Computed values

## amorphous InGaZnO4 (cooled at 270 K/ps), O atom (bonded to 2 In and 2 Zn at 1.97 to 2.35 Å), defect-free, quenched sample 4
r2SCAN with semicore states results
remark: such values missed their lab check; a learned potential made the glass
quadrupole coupling C_Q of ¹⁷O: 2.82 MHz